Formula & Symmetry & Case & Theory & Result \\
\hline
Ag2CoSn & Pm & - & PBEsol & density of states within about 0.2 eV of the Fermi level 0.779 states/eV per atom; spin polarisation near the Fermi level -54.16 %; largest spin moment on one atom 1.399 μB \\
GeSiCSn & Pmm2, #25 & under an applied pressure of 4 GPa & SCAN & density of states within about 0.2 eV of the Fermi level 0.241 states/eV per atom; mean Fermi velocity 9.000 10⁵ m/s \\
YCd2 & P6/mmm & +4.5% biaxial strain in the (11-20) plane, other dimensions held & PBE & density of states within about 0.2 eV of the Fermi level 0.800 states/eV per atom; mean Fermi velocity 4.965 10⁵ m/s; energy relative to the unstrained cell 34.93 meV/atom; mean in-plane stress, positive in tension 4.722 GPa \\
MoAs$_{2}$ & C2/m, #12 & C2 before optimization & PBEsol & density of states within about 0.2 eV of the Fermi level 0.349 states/eV per atom; energy relative to the C2/m structure 0.00 meV/atom \\